Calculated properties

When a free-standing (001) slab of tetragonal (P42/nmc) HfO2 with 8 cation layers (planes indexed in a 3.6 Å × 3.6 Å × 5.2 Å cell, no surface passivation, after in-plane cell relaxation, using pre-relaxation areas) is calculated with LDA on r2SCAN+rVV10 geometries (remark: not checked against measurements), the energy of the crystal that it was cut from relative to the bulk monoclinic (P21/c) phase is 114.6 meV per cation.